Simulation summary

BaMg2P2 (space group I4/mmm)
functional: GGA-PBEsol
remark: without LO-TO splitting
maximum zone-center phonon frequency (no LO-TO splitting): 345 cm-1

BaTiSe3 (space group P4mm)
functional: HSE
electronic density of states near the Fermi level (within about 0.2 eV): 0.042 states/eV per atom

NbAl (space group P63/mmc)
functional: vdW-DF2
product of resistivity and electron mean free path in the ab plane: 8.929 10⁻¹⁶ Ω m²
(ρλ)_c: 19.30 10⁻¹⁶ Ω m²

CuInSi2O6 (space group R32)
functional: HSE
minimum optical phonon frequency ω_min at the Γ point (imaginary modes negative): -42.80 cm-1

Ge2Te5 (space group C2/m)
functional: HSE
computed bandgap energy: 0.36 eV

MgPb3SnS5 (space group R3m)
functional: GGA-PBEsol
elastic modulus C44: 47.38 GPa
Hill-averaged Poisson ratio: 0.283
polycrystalline longitudinal sound velocity: 4.028 km/s
shear sound speed (polycrystalline): 2.214 km/s
θD from elastic constants: 255.9 K

CsRb3Sr2Ca2As4 (space group Fmm2), at 1.5 GPa
functional: r2SCAN+D3(BJ)-ATM
relative permittivity εr (electronic contribution, averaged over directions): 5.320
static refractive index n(0) averaged over directions: 2.306

PtGe2 (platinum digermanide) (space group Fm-3m)
functional: WC
electronic density of states near the Fermi level (within about 0.2 eV): 0.455 states/eV per atom
mean magnitude of the group velocity on the Fermi surface: 7.286 10⁵ m/s

SnGe3C2 (space group P3m1), at 2.5 GPa
functional: r²SCAN
minimum optical phonon frequency ω_min at the Γ point (imaginary modes negative): 67.93 cm-1

InGaZnO4 (space group R3m), -2% biaxial strain in the (11-20) plane
functional: GGA-PBEsol
computed bandgap energy: 1.25 eV
experimental value: unstrained InGaZnO4 (R-3m): band gap = 3.5 eV (single crystal)

Rb2K3LiO2Te (space group Pmm2)
functional: SevenNet-0 (machine-learned potential)
formation enthalpy: -1.16 eV/atom

AgTi4 (space group I4/mmm), +1.5% shear strain between [100] and [001]
functional: r2SCAN+rVV10
electronic density of states near the Fermi level (within about 0.2 eV): 1.199 states/eV per atom
strain energy: 0.843 meV atom⁻¹
shear stress τ: 1.087 GPa